Calculated properties

crystal	case	theory	remark	e²qQ/h for ²⁵Mg [MHz]
rock-salt magnesium oxide	nearest-neighbor H_i–H_i pair, charge -1, spin 1/2, about D2h symmetry, nucleus: Mg with 2 H at 1.76 Å and 4 O at 2.03 to 2.14 Å, 1.76 Å from the atom with the most spin, mean of 2 alike	r2SCAN on HSE06 geometries	this charge is never the stable one; the sign means little, as η is near 1	-6.11